| compound | space group | theory | mean atomic volume [Å3/atom] |
|---|---|---|---|
| YSc₃In₄ | I4/mmm | r2SCAN | 23.3 |
| Mn₃Ge | Fm3̄m | HSE06 | 16.2 |